DFT results

compound; system; method; remark; result
acetylacetone (enol) adsorbed on bare amorphous Al2O3; coverage 0.90 per nm², reacted: split into C5H7O2 (on Al) and H (on O), 1 O-H bond opened; RPBE-D3//r2SCAN+rVV10; "not checked against measurements; one small patch, and a learned potential made the glass; other products may be lower"; adsorption energy of the reacted state relative to the gas-phase molecule (negative if exothermic) -2.65 eV
clean InAs(001)-β2(2×4); reaction H2O(g) → OH* + H* (dissociative adsorption) at the two atoms of one dimer (bare As and bare As), the dimer is a top one, 2.96 nm² cell; transition-state theory on RPBE//r2SCAN+rVV10; "r2SCAN+rVV10 missed its lab check on barriers; a higher saddle may lie on the way; the adsorbed state is at another site"; base-10 logarithm of the rate constant (s⁻¹) at 400 °C, with the adsorbed state as the initial state -3.3